Computed values

With r²SCAN, we obtain for Ta2O5 (Pbam) an E above hull of 114 meV atom⁻¹, a cohesive energy per atom of 7.28 eV per atom, a volumetric mass density of 6.06 g/cm^3 and an energy of formation including the spin-orbit interaction of -2.972 eV per atom. In experiments on Ta2O5 (phase not stated), the formation enthalpy is -488.8 kcal/mol (298 K, combustion calorimetry). In experiments on Ta2O5 (rhombic), the cohesive energy is 7.1745 eV per atom (0 K). In experiments on Ta2O5 (α, tetragonal), the density is 8.37 g/cm³. Calculations on La<sub>3</sub>ONS<sub>2</sub> (C2/m) with r²SCAN yield an E above hull of 4 meV atom⁻¹, a cohesive energy per atom of 6.27 eV per atom and a volumetric mass density of 5.24 g/cm^3. Calculations on Sr<sub>3</sub>MnTiO<sub>7</sub> (I4mm) with r2SCAN+U yield an E above hull of 11 meV atom⁻¹ and a volumetric mass density of 5.28 g/cm^3. Calculations on yttrium sesquitelluride (Fddd) with r2SCAN+rVV10 yield an E above hull of 0.0 meV atom⁻¹, a cohesive energy per atom of 4.92 eV per atom, a volumetric mass density of 5.38 g/cm^3 and an energy of formation including the spin-orbit interaction of -1.676 eV per atom. Calculations on BaMoF6 (P-1) with r2SCAN+U yield an E above hull of 0.0 meV atom⁻¹ and a volumetric mass density of 4.96 g/cm^3. With r²SCAN, we obtain for WZ aluminium arsenide an E above hull of 6 meV atom⁻¹, a cohesive energy per atom of 3.85 eV per atom and a volumetric mass density of 3.70 g/cm^3. Measurements on AlAs (zincblende, F-43m) find a cohesive energy of 179 kcal/mol and a density of 3.717 g/cm³ (300 K). Calculations on Sr<sub>3</sub>CaS<sub>4</sub> (Cmmm) with r2SCAN+rVV10 yield an E above hull of 14 meV atom⁻¹, a cohesive energy per atom of 5.02 eV per atom and a volumetric mass density of 3.42 g/cm^3. With r²SCAN, we obtain for GaAlN2 (P3m1) an E above hull of 8 meV atom⁻¹, a cohesive energy per atom of 5.14 eV per atom and a volumetric mass density of 4.75 g/cm^3.